compound  system  theory  length of its Si-Si bond to the surface (before the kick) [Å]  mean Si-Cl bond length within the group before the kick [Å]  Si-H interatomic distance within the group, before the kick [Å]  summed Bader atomic charges of the moiety before the momentum kick [e]
H-passivated Si(110) (initially one H per top-layer Si) with HCl added at a coverage of 2.4 nm⁻²  recoil ejection of SiHCl2 from the surface, SiHCl2 recoiling as a unit along the outward normal, bound to the surface by 1 Si–Si bond, its Si initially 1.19 Å below the uppermost atom, 1.25 nm² supercell at 0 K  r2SCAN meta-GGA  2.34  2.05  1.48  -0.31